[hybrid DFT (HSE06)] TlAu2PO4 in I-42m, on the lattice of KAu2PO4: strong optical absorption onset E_onset at 10 μm⁻¹ = 3.142 eV, 589 nm reflectivity = 18.60 %, n(589 nm) = 2.516, optical extinction coefficient at a wavelength of 589 nm = 0.029, n(193 nm) = 2.109, optical extinction coefficient at a wavelength of 193 nm = 0.634
[DFT (r2SCAN)] Mg5HgS4Se2 in P3m1, ε_biax = -1.5% in the (11-20) plane: strong optical absorption onset E_onset at 10 μm⁻¹ = 3.654 eV, 589 nm reflectivity = 14.63 %, n(589 nm) = 2.223, optical extinction coefficient at a wavelength of 589 nm = 0.168, n(193 nm) = 2.785, optical extinction coefficient at a wavelength of 193 nm = 1.580
[hybrid DFT (HSE06)] wolframite-type InNbO4, +1% uniaxial strain parallel to [010]: strong optical absorption onset E_onset at 10 μm⁻¹ = 5.210 eV, 589 nm reflectivity = 13.47 %, n(589 nm) = 2.160, optical extinction coefficient at a wavelength of 589 nm = 0.000, n(193 nm) = 2.574, optical extinction coefficient at a wavelength of 193 nm = 1.458
[DFT (r2SCAN)] InGa4AlAs6 in Pmm2, with the lattice vectors of InGa4AlP6: strong optical absorption onset E_onset at 10 μm⁻¹ = 2.660 eV, 589 nm reflectivity = 32.56 %, n(589 nm) = 3.656, optical extinction coefficient at a wavelength of 589 nm = 0.086, n(193 nm) = 1.817, optical extinction coefficient at a wavelength of 193 nm = 2.844
[DFT (PBEsol)] NaAlW2O8 in P-3m1: strong optical absorption onset E_onset at 10 μm⁻¹ = 4.733 eV, 589 nm reflectivity = 11.90 %, n(589 nm) = 2.054, optical extinction coefficient at a wavelength of 589 nm = 0.000, n(193 nm) = 2.104 [measured: NaAlW2O8 (orthorhombic): refractive index = 1.658 (at 589 nm, least principal value)]
[r2SCAN+D3(BJ)] B3N2P in Fmm2, pressurized to 2 GPa: strong optical absorption onset E_onset at 10 μm⁻¹ = 2.499 eV, 589 nm reflectivity = 26.64 %, n(589 nm) = 3.134, optical extinction coefficient at a wavelength of 589 nm = 0.012, n(193 nm) = 1.685, optical extinction coefficient at a wavelength of 193 nm = 0.939
[r2SCANh] MgPbP2 in I-42d, +2.4% uniaxial strain parallel to [001]: strong optical absorption onset E_onset at 10 μm⁻¹ = 1.895 eV, 589 nm reflectivity = 41.60 %, n(589 nm) = 4.290, optical extinction coefficient at a wavelength of 589 nm = 1.182, n(193 nm) = 1.675, optical extinction coefficient at a wavelength of 193 nm = 2.346
[DFT (r2SCAN)] scheelite-type SrZnF4, under biaxial strain of +1.5% in the (100) plane, other dimensions fixed: strong optical absorption onset E_onset at 10 μm⁻¹ = 7.002 eV, 589 nm reflectivity = 3.659 %, n(589 nm) = 1.473, optical extinction coefficient at a wavelength of 589 nm = 0.000, n(193 nm) = 1.652, optical extinction coefficient at a wavelength of 193 nm = 0.096 [measured: unstrained SrZnF4 (I41/a): refractive index = 1.455 (at 589 nm, mean index of uniaxial crystal)]
[MN15-L] ordered Au2Cd0.5Hg0.5Br4 in Amm2: strong optical absorption onset E_onset at 10 μm⁻¹ = 3.869 eV, 589 nm reflectivity = 14.63 %, n(589 nm) = 2.239, optical extinction coefficient at a wavelength of 589 nm = 0.001, n(193 nm) = 1.764, optical extinction coefficient at a wavelength of 193 nm = 1.349
[DFT (PBEsol)] BiInO3 in Pna2_1, ε_biax = +1.5% in the (100) plane: strong optical absorption onset E_onset at 10 μm⁻¹ = 3.032 eV, 589 nm reflectivity = 21.85 %, n(589 nm) = 2.756, optical extinction coefficient at a wavelength of 589 nm = 0.000, n(193 nm) = 1.926, optical extinction coefficient at a wavelength of 193 nm = 1.578
[DFT (r2SCAN)] chalcopyrite AgAlSe2, +1% uniaxial strain parallel to [001]: strong optical absorption onset E_onset at 10 μm⁻¹ = 3.281 eV, 589 nm reflectivity = 21.79 %, n(589 nm) = 2.746, optical extinction coefficient at a wavelength of 589 nm = 0.113, n(193 nm) = 2.507, optical extinction coefficient at a wavelength of 193 nm = 1.611 [measured: unstrained AgAlSe2 (chalcopyrite, I-42d): refractive index = 2.47]
[rev-vdW-DF2] W3Se3S2Te in Cm, under +6.75% shear between [100] and [010]: strong optical absorption onset E_onset at 10 μm⁻¹ = 1.692 eV, 589 nm reflectivity = 44.46 %, n(589 nm) = 4.783, optical extinction coefficient at a wavelength of 589 nm = 1.002, n(193 nm) = 1.806, optical extinction coefficient at a wavelength of 193 nm = 2.382
[TASK] LaF3 in P6_3/mmc, +2% uniaxial strain parallel to [0001]: strong optical absorption onset E_onset at 10 μm⁻¹ = 8.002 eV, 589 nm reflectivity = 4.867 %, n(589 nm) = 1.566, optical extinction coefficient at a wavelength of 589 nm = 0.000, n(193 nm) = 1.696, optical extinction coefficient at a wavelength of 193 nm = 0.000 [measured: unstrained LaF3 (P-3c1): refractive index = 1.6 (approximate)]
[hybrid DFT (HSE06)] Mg2ZnSnO4 in C2/m: strong optical absorption onset E_onset at 10 μm⁻¹ = 1.818 eV, n(589 nm) = 2.758, optical extinction coefficient at a wavelength of 589 nm = 1.383, n(193 nm) = 2.210, optical extinction coefficient at a wavelength of 193 nm = 1.032
[r2SCAN+D3(BJ)] TiSeS4 in P2/m, ε_biax = -1.2% in the (100) plane: strong optical absorption onset E_onset at 10 μm⁻¹ = 1.134 eV, 589 nm reflectivity = 35.13 %, n(589 nm) = 3.095, optical extinction coefficient at a wavelength of 589 nm = 1.522, n(193 nm) = 0.798, optical extinction coefficient at a wavelength of 193 nm = 2.123
[DFT (PBEsol)] Ca2SnO4 in Fddd: strong optical absorption onset E_onset at 10 μm⁻¹ = 3.553 eV, 589 nm reflectivity = 12.71 %, n(589 nm) = 2.108, optical extinction coefficient at a wavelength of 589 nm = 0.000, n(193 nm) = 2.212, optical extinction coefficient at a wavelength of 193 nm = 0.825
[hybrid DFT (HSE06)] 4H-ZnS in P63mc, +0.5% biaxial strain in the (11-20) plane: strong optical absorption onset E_onset at 10 μm⁻¹ = 4.710 eV, 589 nm reflectivity = 15.47 %, n(589 nm) = 2.296, optical extinction coefficient at a wavelength of 589 nm = 0.000, n(193 nm) = 2.961, optical extinction coefficient at a wavelength of 193 nm = 1.183 [measured: unstrained ZnS (sphalerite, F-43m): refractive index = 2.35 (at 589 nm)]
[DFT (r2SCAN)] BeHgMgS3 in Imm2: strong optical absorption onset E_onset at 10 μm⁻¹ = 2.958 eV, 589 nm reflectivity = 20.55 %, n(589 nm) = 2.657, optical extinction coefficient at a wavelength of 589 nm = 0.057, n(193 nm) = 2.820, optical extinction coefficient at a wavelength of 193 nm = 1.436
[evGW0@r2SCAN] perovskite CdTiO3 in Pnma, -1.6% uniaxial strain parallel to [001]: strong optical absorption onset E_onset at 10 μm⁻¹ = 4.215 eV, 589 nm reflectivity = 17.11 %, n(589 nm) = 2.411, optical extinction coefficient at a wavelength of 589 nm = 0.000, n(193 nm) = 1.664, optical extinction coefficient at a wavelength of 193 nm = 1.314
[hybrid DFT (HSE06)] Al4CO4 in Cmc2_1: strong optical absorption onset E_onset at 10 μm⁻¹ = 6.300 eV, 589 nm reflectivity = 7.223 %, n(589 nm) = 1.735, optical extinction coefficient at a wavelength of 589 nm = 0.000, n(193 nm) = 2.099, optical extinction coefficient at a wavelength of 193 nm = 0.160 [measured: Al4CO4 (orthorhombic): refractive index = 1.985 (at 589 nm, least principal value)]
[SCAN] ordered Si0.5Ge0.5 in P-4m2, ε_biax = +1.5% in the (100) plane: strong optical absorption onset E_onset at 10 μm⁻¹ = 2.088 eV, 589 nm reflectivity = 43.86 %, n(589 nm) = 4.867, optical extinction coefficient at a wavelength of 589 nm = 0.505, n(193 nm) = 0.936, optical extinction coefficient at a wavelength of 193 nm = 2.735
[hybrid DFT (HSE06)] Bi2Te3 in P2_1/m: strong optical absorption onset E_onset at 10 μm⁻¹ = 1.559 eV, 589 nm reflectivity = 56.32 %, n(589 nm) = 6.009, optical extinction coefficient at a wavelength of 589 nm = 2.429, n(193 nm) = 1.058, optical extinction coefficient at a wavelength of 193 nm = 1.186 [measured: Bi2Te3 (R-3m): refractive index = 9 (at 15000 nm)]
[HSE06+D3] Al2SeSCl2 in Pm, -1.2% uniaxial strain parallel to [010]: strong optical absorption onset E_onset at 10 μm⁻¹ = 5.421 eV, 589 nm reflectivity = 10.68 %, n(589 nm) = 1.971, optical extinction coefficient at a wavelength of 589 nm = 0.000, n(193 nm) = 2.873, optical extinction coefficient at a wavelength of 193 nm = 0.644
[vdW-DF2] BAl2N2As in P3m1: strong optical absorption onset E_onset at 10 μm⁻¹ = 3.418 eV, 589 nm reflectivity = 21.74 %, n(589 nm) = 2.747, optical extinction coefficient at a wavelength of 589 nm = 0.017, n(193 nm) = 2.596, optical extinction coefficient at a wavelength of 193 nm = 1.652
[DFT (PBEsol)] ordered K2Na0.5Li0.5BP2 in Cm, pressurized to 3 GPa: strong optical absorption onset E_onset at 10 μm⁻¹ = 2.272 eV, 589 nm reflectivity = 29.03 %, n(589 nm) = 3.328, optical extinction coefficient at a wavelength of 589 nm = 0.162, n(193 nm) = 1.804, optical extinction coefficient at a wavelength of 193 nm = 1.578
[hybrid DFT (HSE06)] MgMoN2 in P63/mmc, +3% shear strain between [11-20] and [0001]: strong optical absorption onset E_onset at 10 μm⁻¹ = 2.639 eV, 589 nm reflectivity = 30.57 %, n(589 nm) = 3.473, optical extinction coefficient at a wavelength of 589 nm = 0.001, n(193 nm) = 3.185, optical extinction coefficient at a wavelength of 193 nm = 1.543
[DFT (PBEsol)] Ag3Mg2F7 in I4/mmm, at 16 GPa: strong optical absorption onset E_onset at 10 μm⁻¹ = 4.541 eV, 589 nm reflectivity = 8.404 %, n(589 nm) = 1.816, optical extinction coefficient at a wavelength of 589 nm = 0.025, n(193 nm) = 1.697, optical extinction coefficient at a wavelength of 193 nm = 0.379
[RS-DDH] orthorhombic SiS2, under biaxial strain of -4.5% in the (010) plane, other dimensions fixed (remark: doubtful: the result may owe much to the strain of another method's geometry): strong optical absorption onset E_onset at 10 μm⁻¹ = 5.791 eV, 589 nm reflectivity = 12.90 %, n(589 nm) = 2.121, n(193 nm) = 2.755, optical extinction coefficient at a wavelength of 193 nm = 0.345
[hybrid DFT (HSE06)] ZnSnSSe in P6_3mc: strong optical absorption onset E_onset at 10 μm⁻¹ = 2.353 eV, 589 nm reflectivity = 27.38 %, n(589 nm) = 3.173, optical extinction coefficient at a wavelength of 589 nm = 0.250, n(193 nm) = 1.951, optical extinction coefficient at a wavelength of 193 nm = 1.889
[DFT (r2SCAN)] ordered SnCdS1.5Se0.5 in Pmm2: strong optical absorption onset E_onset at 10 μm⁻¹ = 1.825 eV, 589 nm reflectivity = 33.67 %, n(589 nm) = 3.363, optical extinction coefficient at a wavelength of 589 nm = 1.116, n(193 nm) = 1.454, optical extinction coefficient at a wavelength of 193 nm = 1.999
[hybrid DFT (HSE06)] InSeO3H in P-1: strong optical absorption onset E_onset at 10 μm⁻¹ = 4.610 eV, 589 nm reflectivity = 11.18 %, n(589 nm) = 2.005, optical extinction coefficient at a wavelength of 589 nm = 0.000, n(193 nm) = 2.415, optical extinction coefficient at a wavelength of 193 nm = 0.735
[HLE17] SrCuSeF in P4/nmm, +0.75% biaxial strain in the (001) plane: strong optical absorption onset E_onset at 10 μm⁻¹ = 3.397 eV, 589 nm reflectivity = 16.92 %, n(589 nm) = 2.397, optical extinction coefficient at a wavelength of 589 nm = 0.001, n(193 nm) = 2.145, optical extinction coefficient at a wavelength of 193 nm = 1.126